1,3-cyclohexadiene adsorbed on hydroxylated α-Al2O3(0001), with 15.3 bridging OH per nm², coverage 0.73 per nm², intact by RPBE-D3//r2SCAN+rVV10 (remark: not checked against measurements) → adsorption energy (negative if bound) -0.64 eV
HNEtMe adsorbed on bare Cu(111), coverage 1.14 per nm², intact by vdW-DF2 (remark: the same calculation in r2SCAN+rVV10 missed its lab check) → adsorption energy (negative if bound) -0.64 eV
Si₂Cl₆* on m-HfO₂(001) fluorinated with 7.6 bridging F per nm², coverage 0.95 per nm², intact by HSE06-D3//r2SCAN+rVV10 (remark: not checked against measurements; partly dissociated, with a bond stretched by over 18%; one of several forms of this termination; the surface is metastable, as it has a lower form) → adsorption energy (negative if bound) -2.26 eV
2,2,6,6-tetramethyl-3,5-heptanedione (enol) adsorbed on bare Ru(0001), coverage 0.63 per nm², intact by rev-vdW-DF2 (remark: the same calculation in r2SCAN+rVV10 missed its lab check) → adsorption energy (negative if bound) -1.99 eV
aniline adsorbed on α-quartz SiO2(0001) with 9.7 geminal silanols per nm², coverage 0.70 per nm², intact by RPA+rSE@PBEsol//r2SCAN+rVV10 (remark: the same calculation in CCSD(T)-corrected RPA+rSE missed its lab check) → adsorption energy (negative if bound) -0.60 eV
octafluorocyclobutane adsorbed on bare Si(100), with buckled dimers (p(2×2)), coverage 0.85 per nm², intact by r2SCAN+rVV10 (remark: this method missed its lab check; at best metastable, as a reacted form is lower in r2SCAN+rVV10) → adsorption energy (negative if bound) -0.39 eV
H* on hydroxylated m-ZrO₂(001) at 7.5 bridging OH per nm², coverage 0.93 per nm² by rev-vdW-DF2//r2SCAN+rVV10 (remark: not checked against measurements) → adsorption energy (negative if bound) -1.02 eV, adsorption energy relative to ½ H₂ 1.41 eV
SiMe3(NMe2) adsorbed on Ir(111), with a quarter layer of O in fcc hollows (2×2), coverage 0.98 per nm², intact by vdW-DF2 (remark: not checked against measurements; at best metastable, as a reacted form is lower in r2SCAN+rVV10) → adsorption energy (negative if bound) -0.88 eV
HNMe2 adsorbed on fluorinated rutile TiO2(110), with 5.2 terminal F and 5.2 bridging F per nm², coverage 0.87 per nm², intact by HSE06-D3//r2SCAN+rVV10 (remark: not checked against measurements; depends on the slab's thickness; the surface is metastable, as it has a lower form) → adsorption energy (negative if bound) -0.81 eV
AlMe2Cl adsorbed on β-Si3N4(10-10) with 4.5 NH2 and 4.5 NH per nm², coverage 0.76 per nm², intact by CCSD(T)-corrected RPA+rSE//r2SCAN+rVV10 (remark: not checked against measurements; counts from the monomer, though the vapour can be largely dimers) → adsorption energy (negative if bound) -1.90 eV
atomic bromine on the bare TiN(100) surface, coverage 0.86 per nm² by r2SCAN+rVV10 in VASP (remark: this method missed its lab check) → adsorption energy (negative if bound) -3.77 eV, adsorption energy relative to ½ Br₂ -2.61 eV
AlMe2Cl adsorbed on GaN(0001), with H on three in four of the top Ga atoms, coverage 0.95 per nm², intact by HSE06-D3//r2SCAN+rVV10 (remark: not checked against measurements; the slab has an unscreened polarization field; counts from the monomer, though the vapour can be largely dimers; a bond of the surface opens) → adsorption energy (negative if bound) -2.08 eV
W(CH3)6 adsorbed on W(110) by optB88-vdW//rev-vdW-DF2 (remark: the same calculation in rev-vdW-DF2 missed its lab check) → adsorption energy E_ads (negative = bound) -0.88 eV, formation energy relative to W(s), CH₄(g) and H₂(g) 6.12 eV
SiCl₄* on Rh(111) by RPBE//rev-vdW-DF2 (remark: the same calculation in rev-vdW-DF2 missed its lab check) → adsorption energy E_ads (negative = bound) 0.54 eV, formation energy relative to HCl(g), SiH₄(g) and H₂(g) -2.21 eV